Crystal; Symmetry; System; Method; Remark; Orbital magnetoresistance with the field perpendicular to the current (three-axis average, field × mean free path = 100 T nm) [%]; Orbital magnetoresistance with the field perpendicular to the current (three-axis average, field × mean free path = 1000 T nm) [%]; Orbital Δρ/ρ (B ∥ I, three-axis average, Bℓ = 100 T nm) [%]; Orbital Δρ/ρ (B ∥ I, three-axis average, Bℓ = 1000 T nm) [%]
Hf2PdSb3; P-4m2; r2SCAN structure; r2SCAN + spin-orbit coupling + Boltzmann transport with a constant mean free path; not checked against measurements; 2.5; 73; 0.86; 10